First-principles data

formula	case	theory	remark	stable charge state q at E_F = E_V (amorphous InGaZnO4) [e]	q(E_F = E_CBM), a-InGaZnO4 [e]
an O vacancy near the interface of amorphous SiO2 on amorphous InGaZnO4 (model 2)	0.4 Å into the amorphous SiO2 from interface 1	TASK	one site in one model; shallow levels aren't counted; includes a wider rearrangement of the stack	2	0.00
V_O with added N near the a-Al2O3/a-InGaZnO4 interface	2.0 Å into the a-Al2O3 from interface 2	r²SCAN	one site in one model; shallow levels aren't counted; its depth differs with its charge	2	0.00